Calculated properties

| Compound | Space group | Case | Functional | Remark | net spin magnetisation per cell [μB] | Maximum atom-resolved spin moment [μB] |
|---|---|---|---|---|---|---|
| Y4Sb2S3 | No. 187 | Ge substituting for Sb (site 1 of 2), x_Ge = 25% | DFT (PBEsol) | doubtful | 0.258 | 0.052 |
| B1 PbTe | - | In substituting for Pb, 1 in every 16 substituted | DFT (PBE) | doubtful | 0.496 | 0.084 |
| LiNbO3-type LiTaO3 | - | Ti substituting for Ta, 1 in every 8 substituted | DFT (PBEsol) | doubtful | 0.998 | 0.109 |
| HfTiO4 | No. 26 | N substituting for O (next to 2 Ti), x_N = 12.5% | DFT (PBEsol) | - | 1 | 0.515 |
| rutile (TiO2) | - | Cl substituting for O, 1 in every 16 substituted | DFT (PBE) | doubtful | 0.398 | 0.111 |
| GeSi5N8 | No. 82 | neutral vacant N site (next to 3 Si), cell size N_atoms = 28 | DFT (PBEsol) | - | 0.967 | 0.163 |
| MoWS4 | No. 187 | Sb substituting for Mo, 1 in every 4 substituted | DFT (PBE) | doubtful | 0.000 | 0.000 |
| stishovite (SiO2) | P42/mnm | neutral Si vacancy, 48-atom cell | rev-vdW-DF2 | doubtful: the moment doesn't fit the electron count, so bands are partly filled on this k-mesh | 2.939 | 0.335 |